| formula | space group | functional | remark | highest Γ-point phonon frequency [cm⁻¹] |
|---|---|---|---|---|
| Cl<sub>4</sub>FTa | I-4, No. 82 | r2SCAN+rVV10 | without LO-TO splitting | 545 |